First-principles data

crystal & theory & remark & E$_{TS}$ − E$_{IS}$, with the adsorbed reactant as initial state [eV] \\
\hline
scission of surface-bound CC(O)O into surface-bound CO$_2$ and a carbon adatom on Rh(211) & rev-vdW-DF2 & this method missed its lab check & 0.88 \\
the reaction MoH* → Mo* + H* on Mo(110) & rev-vdW-DF2 & this method missed its lab check & 0.13 \\
CHC* → C2* + H* on Ru(0001) & rev-vdW-DF2 & this method missed its lab check & 1.31 \\
the reaction CH2CH* → CH2* + CH* on Ir(211) & RPBE//rev-vdW-DF2 & - & 1.44 \\
dissociation of Ir(cyclo[CCHCHCHCH])(C$_2$H$_4$)$_2$* into Ir(C$_2$H$_4$)$_2$* and cyclo[CCHCHCHCH]* on Al/Ir-terminated IrAl(110) & optB88-vdW//rev-vdW-DF2 & the same calculation in rev-vdW-DF2 missed its lab check & 0.60 \\